DFT results

With PET-OMAD-S (machine-learned potential), we obtain for Y4RuIr2 in R-3m an elastic constant C44 of 53.15 GPa, a Poisson's ratio (Hill average) of 0.336, a longitudinal speed of sound in a polycrystal of 4.080 km/s, a transverse speed of sound in a polycrystal of 2.030 km/s and an elastic Debye temperature of 243.1 K.
With PET-MAD-S 1.6+D3(BJ) (machine-learned potential), we obtain for tetragonal ordered MgS0.2Te0.8 in #119 an elastic constant C44 of 19.66 GPa, a Poisson's ratio (Hill average) of 0.341, a longitudinal speed of sound in a polycrystal of 4.024 km/s, a transverse speed of sound in a polycrystal of 1.978 km/s and an elastic Debye temperature of 211.4 K.
Calculations on trigonal SrMg5P4 in #164 with MACE-MPA-0 (machine-learned potential) yield an elastic constant C44 of 28.35 GPa, a Poisson's ratio (Hill average) of 0.322, a longitudinal speed of sound in a polycrystal of 6.001 km/s, a transverse speed of sound in a polycrystal of 3.078 km/s and an elastic Debye temperature of 370.1 K.
With PBEsol, we obtain for tetragonal FeSn4 in #124 an elastic constant C44 of 33.62 GPa, a Poisson's ratio (Hill average) of 0.302, a longitudinal speed of sound in a polycrystal of 3.694 km/s, a transverse speed of sound in a polycrystal of 1.967 km/s and an elastic Debye temperature of 233.6 K.
With PET-OMAD-S (machine-learned potential), we obtain for rhombohedral Ta5Mo2 in #166 an elastic constant C44 of 56.42 GPa and a Poisson's ratio (Hill average) of 0.383.
Calculations on rhombohedral RhPd3As8 in #148 with SevenNet-0 (machine-learned potential) yield an elastic constant C44 of 19.69 GPa, a Poisson's ratio (Hill average) of 0.429, a longitudinal speed of sound in a polycrystal of 4.382 km/s, a transverse speed of sound in a polycrystal of 1.549 km/s and an elastic Debye temperature of 197.7 K.
Calculations on Pt4NiAg in P4/mmm with EAM (force field) yield an elastic constant C44 of 66.01 GPa, a Poisson's ratio (Hill average) of 0.373, a longitudinal speed of sound in a polycrystal of 3.843 km/s, a transverse speed of sound in a polycrystal of 1.728 km/s and an elastic Debye temperature of 238.5 K.
Calculations on tetragonal Ni9Si2Sb in #123 with PET-OMat-S (machine-learned potential) yield an elastic constant C44 of 103.5 GPa and a Poisson's ratio (Hill average) of 0.305.